Simulation summary

the Ir(110)/InGaN2(100) [wurtzite (11-20)] interface was studied in r2SCAN+rVV10 with HSE06 band edges (remark: this method failed a lab check: a barrier's change between two metals on one substrate), where its Φ_Bn equals 0.12 eV and its Φ_Bp equals 1.47 eV.

the Rh(111)/calcite-type CaCO3(10−14) interface was studied in r2SCAN+rVV10 with HSE06 band edges, where its Φ_Bn equals 3.92 eV.

Within r2SCAN with HSE06 band edges, YZn on AlGaN2(10-10) (remark: this method failed its lab check) is found to have a Φ_Bn of 2.33 eV and a Φ_Bp of 1.85 eV.

Within DFT-r2SCAN, W3Al deposited on a-HfSiO4 (remark: a learned potential made the glass) is found to have a Φ_m of the separated electrode of 4.195 eV and an unrelaxed interfacial separation energy per unit area of 1.487 J m⁻².

Nb3Ru on amorphous HfO2 was studied in DFT-r2SCAN (remark: a learned potential made the glass), where its Φ_m of the separated electrode equals 3.870 eV and its unrelaxed interfacial separation energy per unit area equals 3.202 J m⁻².

Within DFT-r2SCAN, TaB2 on CdTe(110) is found to have a specific interfacial energy of 1.20 J m⁻².

Within HSE06+SOC, the junction between InP and In0.5Al0.3125Ga0.1875As0.875P0.125 on InP(001) is found to have a conduction band discontinuity ΔE_c (positive if higher in In0.5Al0.3125Ga0.1875As0.875P0.125) of 0.056 eV, a valence band discontinuity ΔE_v (positive if higher in InP) of -0.250 eV, a theoretical energy gap of InP of 1.384 eV and a theoretical energy gap of In0.5Al0.3125Ga0.1875As0.875P0.125 of 1.190 eV.

OsAl2(001) on top of BiF3(010) was studied in r2SCAN+rVV10, where its work per unit area to separate the interface into two free surfaces equals 2.22 J m⁻², its smallest cross-interface atomic separation equals 1.75 angstrom and its interface dipole equals -0.47 eV.

Within DFT-HSE06, substitutional As on the Si site at the Er3Si5(11-21)/Si(001) interface (2D concentration of 1.69×10¹⁴ atoms per cm²) (remark: a coarse k-mesh; a lone dopant may differ; an idealized interface; the same calculation in r2SCAN failed its lab check) is found to have a ΔSBH for electrons (doped − undoped) of -0.06 eV.

Within r2SCAN+rVV10, orthorhombic BaTiO3(100) on top of AlInAs2(100) [zincblende (110)] is found to have a work per unit area to separate the interface into two free surfaces of 0.87 J m⁻², a smallest cross-interface atomic separation of 1.84 angstrom and an interface dipole of -0.81 eV.

Within r2SCAN+rVV10, the Rh(001)/Ta-terminated TaN(0001) (tungsten carbide type) interface is found to have an interface spacing of 2.12 angstrom.

Within DFT-r2SCAN, the interface between Hf5Si3 and GaN(0001) is found to have a specific interfacial energy of 0.64 J m⁻².

tetragonal HfO2(100) on top of In4Sn3O12(001) was studied in r2SCAN+rVV10, where its work per unit area to separate the interface into two free surfaces equals 1.98 J m⁻², its smallest cross-interface atomic separation equals 2.03 angstrom and its interface dipole equals -0.59 eV.

the monoclinic MoO2(010)/YScO3(110) interface was studied in r2SCAN+rVV10 with HSE06 band edges (remark: this method failed a lab check: a barrier's change between two metals on one substrate), where its Φ_Bn equals 3.35 eV and its Φ_Bp equals 2.96 eV.

Within r2SCAN with HSE06 band edges, the interface between Pt and 6H-SiC(000-1) (remark: this method failed its lab check) is found to have a Φ_Bn of 0.93 eV and a Φ_Bp of 1.98 eV. Measurements on Pt on SiC (6H) find a Schottky barrier for electrons of 1.38 eV ((0001) face, n-type, not corrected for image-force lowering, internal photoemission yield).

amorphous SiO2/largely crystalline HfO2 with an oxide layer of Al was studied in r2SCAN with HSE06's opening (remark: a learned potential made the glass), where its theoretical VBM-to-CBM gap of the slab equals 4.997 eV.

a film of a-Al0.6Ga0.4O1.5 on SiGe3 was studied in dielectric-dependent PBE0 (remark: a learned potential made the glass; this method failed its lab check), where its theoretical dielectric film band gap (E_g) equals 6.085 eV.

Within r2SCAN with HSE06 band edges, the interface between Pt2Ge and InGaAs2(110) (remark: this method failed a lab check: a barrier's change between two contacts on one III–V crystal; this method failed a lab check: a barrier's change between two nitrides or other such compounds on Si or Ge) is found to have a Φ_Bn of -0.08 eV and a Φ_Bp of 0.60 eV.

Within DFT-r2SCAN, amorphous Al2Zn2O5 on 4H-SiC (remark: a learned potential made the glass) is found to have a volumetric mass density of the gate dielectric of 3.774 g/cm^3 and an optical permittivity of the dielectric of 2.977.

Within HSE06+SOC, the junction between GaN and AlGaN (Al content 75%) on GaN(0001) is found to have a conduction band discontinuity ΔE_c (positive if higher in Al0.75Ga0.25N) of 0.895 eV, a theoretical energy gap of GaN of 3.223 eV and a theoretical energy gap of Al0.75Ga0.25N of 4.544 eV.

a film of a-Si3N2O3 on Si(001) was studied in r2SCAN with HSE06 band edges (remark: this method missed its lab check), where its valence band discontinuity ΔE_v (positive if higher in Si) equals 2.57 eV and its IPE threshold equals 3.01 eV.

Pca21 HfO2(110) on Pm-3m NiAl(110) was studied in r2SCAN+rVV10 (remark: this method missed its lab check), where its cross-plane DC dielectric constant of the film equals 20.8.

the Ni3Se2(10-11)/ZnAl2O4(100) interface was studied in r2SCAN+rVV10 with HSE06 band edges (remark: this method failed a lab check: a barrier's change between two metals on one substrate), where its Φ_Bn equals 2.48 eV and its Φ_Bp equals 3.56 eV.

GeSb2Te4(0001) on top of HfSe2(0001) was studied in r2SCAN+rVV10, where its work per unit area to separate the interface into two free surfaces equals 0.25 J m⁻², its smallest cross-interface atomic separation equals 3.66 angstrom and its interface dipole equals -0.22 eV.